{"compound": "LiAgB2H8", "space_group": "P3m1", "method": "PBE0@PBE", "computed Eg (direct) [eV]": 5.768}
{"compound": "Nb4CN3", "space_group": "Pmmm, #47", "method": "DFT (PBEsol)", "density of electronic states g(E) within roughly 0.2 eV on either side of the Fermi level [states/eV per atom]": 0.472}